compound	symmetry	functional	remark	result
Sc4In2O9	P-3c1, No. 165	r2SCAN	-	vibrational Helmholtz free energy at 50 K 65 meV atom⁻¹; vibrational Helmholtz free energy at 100 K 64 meV atom⁻¹; vibrational Helmholtz free energy at 200 K 57 meV atom⁻¹; vibrational Helmholtz free energy at 298 K 42 meV atom⁻¹; vibrational Helmholtz free energy at 600 K -40 meV atom⁻¹; vibrational Helmholtz free energy at 1000 K -204 meV atom⁻¹
Chevrel-phase Mo3Te4	-	r2SCAN	-	root-mean-square displacement of Mo along one axis at 298 K 0.091 Å; root-mean-square displacement of Te along one axis at 298 K 0.107 Å
Ba4AgAuO6	Cmcm, No. 63	r2SCAN	-	computed direct band gap 2.33 eV; computed band gap including spin-orbit coupling 2.23 eV
half-Heusler ScNiSb	-	r2SCAN + spin-orbit coupling	The undoped crystal's own electrons and holes change the coefficient by 10 μV/K or more up to 10¹⁹ per cm³ at 600 K and up to 10²⁰ at 900 K, and the second set's often at heavier doping and lower temperature too. Those values hang on the gap, and on giving electrons and holes the same relaxation time. HSE06 gives these bands a gap of 0.35 eV	S (undoped, τ ∝ 1/DOS, 300 K) 440 μV/K; S (undoped, τ ∝ 1/DOS, 600 K) 222 μV/K; S (undoped, τ ∝ 1/DOS, 900 K) 148 μV/K